Pt₄GeSi₃ (Cm, monoclinic) by GGA-PBEsol -> electronic DOS in a window of about ±0.4 eV centered on the Fermi energy 0.247 states/eV per atom
IrPtCo₂Cu₂ intermetallic (P3m1, trigonal) by GGA-PBEsol -> electronic DOS in a window of about ±0.4 eV centered on the Fermi energy 1.016 states/eV per atom, spin polarisation of the electronic states near the Fermi level -45.07 %, highest spin magnetic moment among all atomic sites 1.735 μ_B
spinel CuIr₂S₄ by SCAN (remark: doubtful) -> electronic DOS in a window of about ±0.4 eV centered on the Fermi energy 0.501 states/eV per atom
yttrium silicide (Y₅Si₃) (P6₃/mcm, hexagonal) by GGA-PBEsol -> electronic DOS in a window of about ±0.4 eV centered on the Fermi energy 0.677 states/eV per atom